Calculated properties

Crystal & Symmetry & Functional & ρ_calc [g/cm3] & Average nearest-neighbor distance [Å] & a-axis lattice constant [Å] & Lattice constant c [Å] & Mean distance between the antimony site and the 4 closest atoms [Å] \\
\hline
Ga3Al4P6Sb & R3m & DFT (r2SCAN) & 3.448 & 2.380 & 3.930 & 67.48 & 2.551 \\